We ran r²SCAN on an O atom (bonded to 3 In and 1 Ga; 2.73 Å from the defect) at an O vacancy holding two H (charge 0; as two H on metals; the missing O was bonded to 2 In and 1 Ga; nearest metals Ga at 2.0 Å, In at 2.0 Å, In at 2.2 Å, Ga at 3.2 Å and Ga at 3.4 Å) in amorphous In-Ga-Zn-O (In:Ga:Zn = 3:2:1) (remark: not checked against measurements; a learned potential made the glass; with the core hole its sign may differ) and found that its initial-state O 1s binding-energy shift (relative to its element's mean in the defect-free film) is 0.08 eV and its initial-state O 1s binding-energy shift (relative to the same atom without the defect) is -0.05 eV. When the reactant complex of the gas-phase silylation Ni(dmap)2 + SiH2Cl2 → Ni(SiHCl2)(dmap) + Hdmap (singlet; Hdmap: 1-dimethylamino-2-propanol, dmap: 1-dimethylamino-2-propoxide) is calculated with ωB97X-D3(BJ) (remark: spin-contaminated), the entropy at 298 K and 1 bar relative to the separated reactants is -183.2 J/(mol K), the O-Si distance (additional bond between the two reactants) is 1.90 Å, the O-Si Mayer bond order (additional bond between the two reactants) is 0.53 and the total Hirshfeld charge on the first reactant's atoms is 0.36 e. We ran r²SCAN on Au on Ga's site in CuAu-I ordered InGaAs2 (P-4m2) (In and Ga in alternate (001) planes (the real alloy is mostly random), charge 0) (remark: such values missed their lab check; one k-point can split like atoms by about 0.3 eV) and found that its initial-state As 3d binding-energy shift from the perfect crystal (one atom 2.5 Å from the defect's centre, the 3rd highest in value of 3 sorts there) is -0.02 eV, its initial-state As 3d binding-energy shift from the perfect crystal (mean over 2 atoms 2.5 Å from the defect's centre, the 2nd highest in value of 3 sorts there) is 0.07 eV, its initial-state As 3d binding-energy shift from the perfect crystal (one atom 2.5 Å from the defect's centre, the highest in value of 3 sorts there) is 0.18 eV and its initial-state As 3d binding-energy shift from the perfect crystal (one atom 4.9 Å from the defect's centre) is -0.05 eV. When an O atom (bonded to 2 In and 2 Ga; to 1 In and 2 Ga without the defect; 2.52 Å from the defect) at an O vacancy with one H 2.7 Å away (charge -1; as H on metal; the missing O was bonded to 2 In and 2 Zn; the metals nearest to the vacant site are In at 1.7 Å, Zn at 1.9 Å, In at 2.0 Å, Zn at 2.7 Å and Ga at 3.6 Å) in amorphous In-Ga-Zn-O (In:Ga:Zn = 5:1:6) is calculated with HSE06 on r2SCAN geometries (remark: such values missed their lab check; a learned potential made the glass; it may ionize in a larger cell; metals trap two of the electrons, and in HSE06 such forms are almost never as stable as charge +1), the quadrupole coupling C_Q of ¹⁷O is -3.24 MHz. We ran PBEsol on r2SCAN geometries on Be on Mo's site in Mo3Al (Pm-3n) (rich limits set by the pure elements or spontaneous vacancies, ignoring other compounds) (remark: not checked against measurements) and found that its solution energy (Mo-rich, Be from bulk Be) is 1.71 eV and its solution energy (Al-rich, Be from bulk Be) is 1.39 eV. When Sn(C) in Ta₂C (P3̄m1) (element-rich limits at μ_i = μ_i(pure element) or where a vacancy formation energy reaches zero, other compounds neglected) is calculated with PBEsol on r2SCAN geometries (remark: not checked against measurements), the solution energy (Ta-rich, Sn from bulk Sn) is 7.16 eV and the solution energy (C-rich, Sn from bulk Sn) is 9.16 eV. When the reaction H2* → 2 H* on Ir(211) precovered with 2.2 (EtCp) per nm² (1.82 nm² cell) is calculated with harmonic transition-state theory on rev-vdW-DF2 (remark: this method missed its lab check on clean surfaces' barriers; any barrier to entering the layer is left out; the saddle is mainly another motion than the bond's breaking), the log10 of the reaction probability per collision from the gas (300 °C, if the layer doesn't block it) is -1.4. When the (Liᵢ + Pt(Si)) complex in Si-I (charge 0, spin 1/2, about C1 symmetry, nucleus: Si with 4 Si at 2.34 to 2.36 Å, 3.81 Å from the atom with the most spin) is calculated with PBEsol on HSE06 geometries (remark: the ground state is unsure), the net spin on the atom (in its Voronoi cell) is 0.029 electrons. When TiO2 (P42/mnm) (rutile-type structure, in shear on (001) along [010], other stresses relaxed) is calculated with r²SCAN, the shear modulus (at small strain) is 128 GPa. We ran r²SCAN on a Zn atom (bonded to 4 O; to 5 O without the defect; 2.07 Å from the defect) at an O vacancy holding two H (charge 0; as two H on metals; the missing O was bonded to 1 In, 1 Ga and 1 Zn; nearest metals Ga at 1.7 Å, Zn at 2.1 Å, In at 2.3 Å, Ga at 3.3 Å and Ga at 3.7 Å) in amorphous In-Ga-Zn oxide (In:Ga:Zn = 1:4:1) (remark: not checked against measurements; a learned potential made the glass; with the core hole its sign may differ) and found that its initial-state Zn 1s binding-energy shift (relative to its element's mean in the defect-free film) is 0.40 eV and its initial-state Zn 1s binding-energy shift (relative to the same atom without the defect) is 0.51 eV. We ran r2SCAN ΔSCF on r2SCAN+rVV10 geometries on a surface Cu atom (bonded to O, and to 2 C of the adsorbate; 0.4 Å below the adsorbate-free surface's top heavy atom) beside intact adsorbed Ru(EtCp)2 on bare Cu2O(111) (coverage 0.81 per nm²) (remark: its lab check passed, but had no case like this; another termination may be more stable; the surface is metastable, as it has a lower form; less sure for a transition metal in a compound) and found that its core-level Cu 2p3/2 binding-energy shift (relative to the substrate's own line) is 0.51 eV, its initial-state part of the Cu 2p3/2 shift (relative to the substrate's own line) is 0.00 eV and its final-state (screening) part of the Cu 2p3/2 shift (relative to the substrate's own line) is 0.51 eV. When the breaking of the In-O bond in a cluster model of In₂O₃, InF₂(H₂O)-OIn(OH)₂(H₂O), on reaction with H₃PO₄ in the aqueous phase (with 3 extra explicit water molecules and 1 M etchant, route where the new group first attaches to the metal) is calculated with PBE0-D3(BJ)/SMD//B3LYP-D4 (remark: this method missed its lab check; the change with temperature is unreliable; the metal has fewer neighbors than in many solids, so may react far more easily than its film; the metal may hold too few waters; ωB97M-V's barriers on metals are below measured ones; forms with a further bridge, which can be much lower, were left out), the log10 of the Eyring rate per bond in s⁻¹ (80 °C, 1 mol/L of etchant) is 8.2 and the log10 of the Eyring rate per bond in s⁻¹ (160 °C, 1 mol/L of etchant) is 8.9. When an O atom (bonded to 1 In, 2 Ga and 1 Zn; 3.74 Å from the defect) at an O vacancy holding one H (charge -1; as H on metal; the missing O was bonded to 1 In, 1 Ga and 2 Zn; nearest metals In at 1.6 Å, Ga at 1.6 Å, Zn at 2.5 Å, Ga at 2.9 Å and Zn at 2.9 Å) in amorphous In-Ga-Zn oxide (In:Ga:Zn = 1:1:2) is calculated with HSE06 on r2SCAN geometries (remark: such values missed their lab check; a learned potential made the glass; metals trap two of the electrons, and in HSE06 such forms are almost never as stable as charge +1), the quadrupole coupling C_Q of ¹⁷O is 2.42 MHz. We ran r2SCAN+rVV10 on one Cl2 molecule in amorphous SiO2 with one OH group to six Si (modelled as Si36O75H6) (at one cell's lowest site, centred 2.83 Å from the nearest atom of the undisturbed glass, closest contact Cl to O 2.58 Å) (remark: not checked against measurements; the glass is a bond-switching model) and found that its solution energy (from the free gas, negative if bound) is -0.45 eV and its zero-point correction to the solution energy is 0.03 eV. We ran HISS on interstitial H in 2H-WSe2 (P63/mmc) (net spin 0 μB at charge +1 and 1 μB at charge 0) (remark: such values missed their lab check) and found that its vertical emission energy if radiative (electron capture at charge +1) is 0.13 eV, its vertical photoionization energy (electron release from charge 0) is 0.89 eV, its vertical emission energy if radiative (hole capture at charge 0) is 0.65 eV and its vertical photoionization energy (hole release from charge +1) is 1.40 eV. We ran ωB97M-V//ωB97X-D3(BJ) on the reactant complex of the gas-phase ligand exchange ScBr3 + GeH4 → ScHBr2 + GeH3Br (singlet) (remark: not checked against measurements) and found that its enthalpy at 298 K relative to the separated reactants is -41.4 kJ/mol.